Relaxed structures from a DFT study of these cases:
- the reaction Al(CF3COO)* + F* + CF3COOH(g) → Al(CF3COO)2* + HF(g) at a top Al atom (originally bonded to 3 F and 3 O) on fluorinated α-Al2O3(0001), with 10.2 F per nm²
- the reaction Al(CF3COO)2* + F* → Al vacancy + AlF(CF3COO)2(g) at a top Al atom (originally bonded to 3 F and 3 O) on fluorinated α-Al2O3(0001), with 10.2 F per nm²
- the reaction Al* + 3 F* → Al vacancy + AlF3(g) at a top Al atom (originally bonded to 3 F and 3 O) on fluorinated α-Al2O3(0001), with 10.2 F per nm²
- the reaction Al* + 3 F* + 2 CF3COOH(g) → Al vacancy + AlF(CF3COO)2(g) + 2 HF(g) at a top Al atom (originally bonded to 3 F and 3 O) on fluorinated α-Al2O3(0001), with 10.2 F per nm²
- a top Al atom (originally bonded to 3 F and 3 O) carrying 1 CF3COO (the surface has 1 F fewer) on fluorinated α-Al2O3(0001), with 10.2 F per nm²
- a top Al atom (originally bonded to 3 F and 3 O) carrying 2 CF3COO (the surface has 2 F fewer) on fluorinated α-Al2O3(0001), with 10.2 F per nm²

They can include metastable forms and reference structures, such as a clean host or a free molecule. Learned potentials proposed many of the starting structures, and made any amorphous part.

A slab (Al56C4F32O74), relaxed in r2SCAN+rVV10 with the first 42 atoms held:
166
Lattice="12.5758 0 0 -6.2879 10.891 0 0 0 30" pbc="T T F"
F 8.126 1.446 6.001
F 3.639 3.002 6.001
F -0.848 4.56 6
F 7.23 6.113 6.001
F 2.74 7.672 6
F -1.755 9.225 6
F 6.331 10.783 6
Al 0.031 0.167 7.603
Al 8.114 1.724 7.604
Al 3.624 3.28 7.603
Al -0.867 4.836 7.604
Al 7.217 6.391 7.604
Al 2.726 7.947 7.604
Al -1.766 9.503 7.603
F 8.436 0.029 8.319
F 3.944 1.584 8.319
F -0.547 3.14 8.318
F 7.538 4.697 8.318
F 3.046 6.253 8.318
F -1.445 7.808 8.318
F 6.639 9.364 8.318
O 11.106 0.622 8.385
O 1.325 1.072 8.357
O 6.614 2.178 8.385
O 9.409 2.628 8.357
O 2.123 3.734 8.385
O 4.918 4.184 8.357
O -2.368 5.29 8.385
O 0.427 5.74 8.357
O 5.716 6.846 8.385
O -4.065 7.295 8.357
O 1.225 8.402 8.385
O 4.02 8.852 8.357
O -3.267 9.957 8.384
O -0.472 10.407 8.357
Al 5.508 1.033 9.221
Al 1.017 2.589 9.221
Al 9.102 4.145 9.221
Al 4.61 5.701 9.221
Al 0.118 7.257 9.221
Al -4.372 8.813 9.221
Al 3.712 10.369 9.221
Al 2.672 0.477 9.539
Al 10.748 2.031 9.539
Al 6.254 3.584 9.547
Al 1.764 5.133 9.548
Al -2.729 6.692 9.54
Al 5.358 8.245 9.539
Al 0.866 9.806 9.538
O 4.301 0.106 10.467
O 6.82 0.519 10.498
O 9.616 0.904 10.476
O -0.204 1.671 10.466
O 2.325 2.083 10.488
O 5.131 2.453 10.474
O 7.882 3.224 10.467
O 10.41 3.64 10.488
O 0.622 4.01 10.481
O 3.387 4.778 10.463
O 5.915 5.199 10.474
O 8.713 5.571 10.472
O -1.11 6.336 10.467
O 1.419 6.747 10.478
O 4.219 7.126 10.465
O 6.985 7.894 10.462
O -3.065 8.307 10.482
O -0.272 8.683 10.469
O 2.496 9.444 10.463
O 5.02 9.866 10.489
O -4.752 10.242 10.468
Al 0.029 0.021 11.275
Al 8.091 1.575 11.309
Al 3.613 3.124 11.318
Al -0.896 4.684 11.313
Al 7.187 6.23 11.301
Al 2.705 7.774 11.284
Al -1.782 9.346 11.282
Al 5.402 1.05 11.843
Al 0.898 2.612 11.834
Al 8.945 4.176 11.824
Al 4.469 5.691 11.826
Al -0.02 7.235 11.815
Al -4.495 8.799 11.809
Al 3.593 10.353 11.794
O 11.183 0.51 12.628
O 3.885 1.676 12.632
O 9.189 2.521 12.633
O 4.704 4.057 12.622
O 7.434 4.806 12.646
O 0.196 5.595 12.63
O 5.765 6.744 12.618
O 8.297 7.161 12.631
O 1.272 8.286 12.594
O 3.8 8.708 12.643
O 6.572 9.477 12.635
O -3.198 9.849 12.612
O 8.402 0.145 12.658
O 1.083 0.959 12.656
O 6.713 2.041 12.667
O -0.634 3.219 12.691
O 2.194 3.604 12.652
O -2.307 5.146 12.662
O 2.952 6.35 12.655
O -1.523 7.913 12.659
O -0.678 10.279 12.696
Al 2.722 0.56 13.502
Al 10.743 2.094 13.45
Al 0.955 9.888 13.495
Al -2.679 6.778 13.618
Al 5.433 8.328 13.561
Al 6.297 3.666 13.659
Al 1.805 5.185 13.652
Al 8.069 1.613 13.946
Al 3.563 3.124 13.929
Al -0.959 4.673 13.93
Al 7.098 6.245 13.89
Al 2.578 7.75 13.862
Al -1.884 9.311 13.878
Al 6.199 10.849 13.872
F 7.012 0.387 14.707
O 2.531 1.929 14.736
F 5.109 2.734 14.717
F 8.694 5.7 14.675
O 1.47 6.672 14.738
O 6.785 7.788 14.733
O -3.031 8.247 14.745
O 2.219 9.28 14.709
O 5.058 9.741 14.711
F -2.248 10.802 14.708
O 7.695 3.119 14.789
F 0.577 4.26 14.752
O 3.196 4.654 14.777
O 5.994 5.15 14.757
O -1.322 6.206 14.776
F 4.147 7.256 14.8
F -0.354 8.825 14.829
O 9.685 1.107 14.861
O 10.501 3.511 14.876
O -4.853 10.551 14.909
O -0.381 1.49 14.972
Al 3.506 10.253 15.286
Al 4.484 5.558 15.519
Al -0.026 7.115 15.511
Al -4.55 8.797 15.471
Al 1.269 1.316 15.669
Al 8.852 4.016 15.742
Al 10.868 2.138 16.111
F 9.396 2.69 16.91
F 8.536 5.042 16.999
F 4.417 5.848 17.129
F -0.008 7.326 17.133
F -4.635 9.031 17.105
O 3.5 10.014 17.082
O -0.599 3.228 17.195
O 1.267 1.997 17.307
O 11.176 0.821 17.429
C 0.506 2.948 17.679
C 4.31 10.665 17.788
F 2.292 4.177 18.589
C 1.047 3.796 18.852
F 0.289 4.856 19.058
F 4.862 8.822 19.143
C 4.599 10.117 19.203
F 5.625 10.758 19.75
F 1.044 3.027 19.948
F 3.511 10.314 19.954

A slab (Al56C4F32O74), relaxed in r2SCAN+rVV10 with the first 42 atoms held:
166
Lattice="12.5758 0 0 -6.2879 10.891 0 0 0 30" pbc="T T F"
F 8.126 1.446 6.001
F 3.639 3.002 6.001
F -0.848 4.56 6
F 7.23 6.113 6.001
F 2.74 7.672 6
F -1.755 9.225 6
F 6.331 10.783 6
Al 0.031 0.167 7.603
Al 8.114 1.724 7.604
Al 3.624 3.28 7.603
Al -0.867 4.836 7.604
Al 7.217 6.391 7.604
Al 2.726 7.947 7.604
Al -1.766 9.503 7.603
F 8.436 0.029 8.319
F 3.944 1.584 8.319
F -0.547 3.14 8.318
F 7.538 4.697 8.318
F 3.046 6.253 8.318
F -1.445 7.808 8.318
F 6.639 9.364 8.318
O 11.106 0.622 8.385
O 1.325 1.072 8.357
O 6.614 2.178 8.385
O 9.409 2.628 8.357
O 2.123 3.734 8.385
O 4.918 4.184 8.357
O -2.368 5.29 8.385
O 0.427 5.74 8.357
O 5.716 6.846 8.385
O -4.065 7.295 8.357
O 1.225 8.402 8.385
O 4.02 8.852 8.357
O -3.267 9.957 8.384
O -0.472 10.407 8.357
Al 5.508 1.033 9.221
Al 1.017 2.589 9.221
Al 9.102 4.145 9.221
Al 4.61 5.701 9.221
Al 0.118 7.257 9.221
Al -4.372 8.813 9.221
Al 3.712 10.369 9.221
Al 2.673 0.477 9.539
Al 10.749 2.032 9.537
Al 6.252 3.584 9.546
Al -2.727 6.692 9.54
Al 5.358 8.245 9.537
Al 0.867 9.806 9.539
Al 1.763 5.133 9.551
O 4.3 0.105 10.469
O 6.817 0.519 10.49
O 9.616 0.904 10.471
O -0.204 1.671 10.466
O 2.324 2.083 10.49
O 5.127 2.453 10.473
O 7.88 3.227 10.458
O 10.413 3.643 10.488
O 0.621 4.01 10.486
O 3.384 4.779 10.464
O 5.914 5.198 10.472
O 8.715 5.572 10.473
O -1.108 6.337 10.472
O 1.419 6.75 10.485
O 4.219 7.125 10.465
O 6.987 7.892 10.46
O -3.062 8.307 10.483
O -0.268 8.683 10.474
O 2.496 9.441 10.464
O 5.02 9.863 10.484
O -4.75 10.241 10.466
Al 0.028 0.017 11.268
Al 8.087 1.576 11.293
Al 3.611 3.125 11.32
Al -0.895 4.688 11.321
Al 7.186 6.229 11.298
Al 2.71 7.774 11.292
Al -1.779 9.345 11.285
Al 5.395 1.047 11.843
Al 0.897 2.61 11.837
Al 8.945 4.181 11.819
Al 4.466 5.691 11.826
Al -0.012 7.238 11.823
Al -4.488 8.795 11.807
Al 3.588 10.352 11.794
O 8.388 0.147 12.637
O 11.188 0.502 12.614
O 3.878 1.674 12.64
O 9.183 2.528 12.609
O 4.7 4.057 12.622
O 7.433 4.807 12.641
O 0.198 5.596 12.641
O 5.769 6.739 12.613
O 8.305 7.158 12.631
O 1.278 8.296 12.619
O 3.802 8.709 12.642
O 6.577 9.47 12.624
O -3.193 9.846 12.612
O 1.081 0.958 12.658
O 6.703 2.044 12.654
O -0.635 3.213 12.703
O 2.19 3.603 12.658
O -2.304 5.139 12.674
O 2.953 6.357 12.659
O -1.516 7.91 12.664
O -0.675 10.279 12.699
Al 10.727 2.082 13.425
Al 2.718 0.553 13.511
Al 5.442 8.319 13.549
Al 0.967 9.899 13.514
Al 6.29 3.665 13.649
Al -2.67 6.774 13.623
Al 1.806 5.195 13.658
Al 8.058 1.614 13.916
Al 3.551 3.119 13.934
Al 7.106 6.238 13.886
Al 2.593 7.774 13.88
Al -1.875 9.312 13.878
Al 6.202 10.838 13.859
Al -0.961 4.657 13.953
F 7.004 0.398 14.703
F 5.103 2.735 14.717
F 8.697 5.695 14.679
O 1.485 6.688 14.75
O 6.794 7.778 14.729
O -3.016 8.243 14.748
O 2.267 9.323 14.746
O 5.08 9.715 14.7
F -2.245 10.802 14.712
O 9.665 1.101 14.761
O 2.518 1.931 14.756
O 7.689 3.121 14.765
F 0.579 4.264 14.769
O 3.194 4.653 14.777
O 5.998 5.147 14.755
O -1.315 6.199 14.79
F 4.163 7.245 14.788
F -0.337 8.832 14.829
O 10.505 3.492 14.915
O -4.841 10.538 14.882
O -0.405 1.442 15
Al 3.583 10.274 15.359
Al 4.486 5.552 15.511
Al -0.018 7.116 15.515
Al -4.542 8.79 15.458
Al 1.254 1.287 15.668
Al 8.84 4.002 15.739
Al 10.747 2.017 16.081
O 10.488 0.253 16.91
F 9.289 2.621 16.869
F 8.548 5.021 17.006
F 3.554 8.749 17.002
F 4.409 5.844 17.122
F 0.012 7.369 17.132
F -4.641 9.035 17.091
O 1.199 1.688 17.393
O -0.783 2.73 17.433
C 0.293 2.38 17.949
C 4.669 10.58 18.028
C 4.246 9.1 18.163
F 5.283 8.313 18.27
O 11.63 0.222 18.855
F 1.299 4.058 19.196
F 3.417 8.926 19.172
C 0.623 2.912 19.36
F 1.38 2.051 20.023
F -0.485 3.154 20.042
